[PBEsol+SOC] Ta2AlCo5 (C222): net spin moment = 0.24 μB/atom